Computed values

When a sheet of SnGeSe4 (+2.4% biaxial strain in its plane) is calculated with PBEsol, the ⟨dNN⟩ is 2.613 Å, the vertical height h between the lowest and highest atoms is 3.061 Å, the d_min(Ge–first shell) is 2.580 Å and the distance from Ge to its farthest first-shell neighbor is 2.614 Å. We ran PBE on ZnCd₄Mg₂S₇ in R-3m (+2% equibiaxial strain in (0001), other strain components zero) and found that its ⟨dNN⟩ is 2.702 Å, its d_min(Cd–first shell) is 2.754 Å and its distance from Cd to its farthest first-shell neighbor is 2.773 Å. When HfZrO4 in P-4m2 (+1.6% biaxial strain in the (001) plane, other dimensions held) is calculated with PBEsol, the ⟨dNN⟩ is 2.080 Å, the d_min(Zr–first shell) is 2.086 Å and the distance from Zr to its farthest first-shell neighbor is 2.086 Å. When a sheet of TiSeTe is calculated with PBEsol, the ⟨dNN⟩ is 2.613 Å, the vertical height h between the lowest and highest atoms is 3.382 Å, the lattice parameter a is 3.543 Å and the average distance from the Ti site to its 6 nearest neighbors is 2.659 Å.